Mg2AgAu3Hg10 (space group Cm)
functional: r²SCAN
calculated bandgap: 0.0 eV

AgZn5 (space group Cmmm)
functional: r²SCAN
reflectance (589 nm): 83.59 %
index of refraction at 589 nm: 1.376
589 nm extinction coefficient: 5.282
index of refraction at 193 nm: 0.552
193 nm extinction coefficient: 1.762

alpha-WSnO4, +2.4% [010]/[001] shear strain
functional: HSE
average nearest-neighbor distance ⟨d_NN⟩: 1.889 Å
minimum first-shell distance around W: 1.793 Å
maximum distance from W to its first-shell neighbors: 2.148 Å

Ta2FeSi2 (space group P4/mbm), at 4 GPa
functional: r²SCANh
remark: doubtful
calculated bandgap: 0.4 eV